Calculated properties

formula	space group	theory	remark	ΔEf [eV atom⁻¹]
Hf2Te	Cmcm, #63	BEEF-vdW	doubtful: it includes the strain energy of another functional's geometry	-0.2
Zn2In2S2Se3	P-3m1	DFT-LDA	-	-0.5